Calculated properties

r2SCAN+rVV10 gives Se-Ga-Ge-Sb glass (28 at.% Ga, 22 at.% Ge and 5 at.% Sb, balance Se) (remark: a learned potential made the glass) a density of 4.950 g/cm³, a Young's modulus of 41.9 GPa, a mean coordination of 3.33, a mean bond length of 2.492 Å and a formation energy of -0.329 eV/atom.

r2SCAN with HSE06's shift predicts that titanium bismuth niobium oxide glass (Bi/(Ti+Bi+Nb) = 0.4, Nb/(Ti+Bi+Nb) = 0.09) (remark: a learned potential made the glass) has a calculated Tauc gap of 3.64 eV and a refractive index at 633 nm of 2.439.

r2SCAN with HSE06's shift gives amorphous Si51Al25Y24 oxynitride with 8% N (remark: a learned potential made the glass) a calculated Tauc gap of 5.66 eV and a refractive index at 633 nm of 1.713.

r²SCAN predicts that amorphous Fe50Co38B12 (remark: a learned potential made the glass) has a density of 7.910 g/cm³, a mean coordination of 12.4, a mean bond length of 2.498 Å and a formation energy of 0.0399 eV/atom.

r2SCAN+rVV10 gives SiLaBON glass (18.6 at.% Si, 13 at.% La, 5.6 at.% B, 57.7 at.% O and 5 at.% N) (remark: a learned potential made the glass) a density of 4.088 g/cm³, a Young's modulus of 73.9 GPa, a mean coordination of the cations of 4.96, a mean bond length of 2.072 Å and a formation energy of -3.07 eV/atom.

r2SCAN with HSE06's shift gives Se-Te-Ge glass (36 at.% Te and 9 at.% Ge, balance Se) (remark: a learned potential made the glass; this method failed a lab check: Tauc gap, between like materials) a calculated Tauc gap of 0.888 eV.

r2SCAN with HSE06's shift gives amorphous P15Ge5Te47S33 (remark: a learned potential made the glass; this method failed a lab check: Tauc gap, between like materials) a calculated Tauc gap of 0.817 eV.

r²SCAN predicts that amorphous Ga oxide (remark: a learned potential made the glass) has a static dielectric constant of 11.3.